Compound & Space group & System & Method & Result \\
\hline
AgAu4Ni & P4/mmm & [100]–[001] shear strain: +4.5% & AM05 & density of electronic states g(E) within roughly 0.2 eV on either side of the Fermi level 0.485 states/eV per atom \\
PtCaN & P42/mmc & - & optB86b-vdW & density of electronic states g(E) within roughly 0.2 eV on either side of the Fermi level 0.321 states/eV per atom \\
Pt4LaIn & F-43m & - & r²SCAN+SOC & density of electronic states g(E) within roughly 0.2 eV on either side of the Fermi level 0.409 states/eV per atom \\
ZnSr2Si & Amm2 & - & HSE06 & density of electronic states g(E) within roughly 0.2 eV on either side of the Fermi level 0.444 states/eV per atom; average Fermi velocity 2.988 10⁵ m/s; G_H 23.14 GPa; isotropic Young's modulus in the Voigt–Reuss–Hill (VRH) scheme 56.22 GPa; ν (Hill average) 0.215; longitudinal sound velocity v_l (polycrystalline) 4.155 km s⁻¹ \\
C49 HfSi2 & Cmcm & at p = 16 GPa & HSE06 & density of electronic states g(E) within roughly 0.2 eV on either side of the Fermi level 0.160 states/eV per atom \\
Ag2Au & C2/m & -0.75% (001) biaxial strain & PBEsol & density of electronic states g(E) within roughly 0.2 eV on either side of the Fermi level 0.262 states/eV per atom; strain energy per atom 0.860 meV/atom; mean biaxial stress (tension positive) -1.204 GPa \\
Pb4GeSn3 & Amm2 & - & LDA & density of electronic states g(E) within roughly 0.2 eV on either side of the Fermi level 0.126 states/eV per atom \\
AgCd5 & P4/mmm & - & PBEsol & density of electronic states g(E) within roughly 0.2 eV on either side of the Fermi level 0.378 states/eV per atom; unscreened plasma energy averaged over polarisation directions 9.354 eV; bare in-plane plasma frequency ω_p,ab 9.438 eV; Drude ħω_p (c-axis component) 9.182 eV; ρ_0λ averaged over transport directions 7.931 10⁻¹⁶ Ω m²; ρλ perpendicular to the c-axis 7.781 10⁻¹⁶ Ω m² \\